First-principles data

compound, space group, theory, calculated E_gap [eV]
Pb2ZrSnO6, "Fm-3m, #225", DFT-HSE06, 3.66